First-principles data

LaPd4In2 (I4/mmm, No. 139) by LDA -> theoretical VBM–CBM gap 0.00 eV
L21 TiPd2Al(1 1 0) slab, thickness t = 6.6 Å by r²SCAN+SOC (remark: doubtful) -> electronic density of states near the Fermi level (within about 0.2 eV) 0.550 states/eV per atom
Cs2WBr6(1 1 0) slab (Fm-3m, No. 225), thickness t = 11.2 Å by r²SCAN+rVV10 (remark: doubtful: it includes the strain energy of another functional's geometry) -> specific surface energy 0.21 J m⁻²
Hf2TiSi2 (P4/mbm, No. 127), neutral titanium vacancy (V_Ti), simulation box of 30 atoms by vdW-DF2 -> electronic density of states near the Fermi level (within about 0.4 eV) 0.745 states/eV per atom